First-principles data

We ran r2SCAN+rVV10 on an unsupported (101) nanosheet comprising 8 cationic layers of orthorhombic Pca21-Hf₀.₅Zr₀.₅O₂ (polar c axis, layer-by-layer Hf/Zr ordering, 3 adsorbed NH₃ per face per 37 Å² surface unit cell) (remark: not checked against measurements; it may have no barrier to the lower form; only metastable) and found that its mean bond length ⟨d⟩ between NH₂ and its 2 cation neighbours on the face with negative bound charge is 2.28 Å, its mean Bader charge of μ_2-NH₂ on the face at the negative end of the polarization is -0.62 e, its mean M–(μ_1-NH₃) distance on the P− side is 2.36 Å, its mean q_Bader of NH₃ bound to 1 cation (P− surface) is 0.04 e, its ⟨M–O⟩ bond length of 2-coordinated O at the negative polar (P⁻) termination is 1.99 Å and its avg. O Bader charge (bound to 2 cations, negative polar face) is -1.27 e.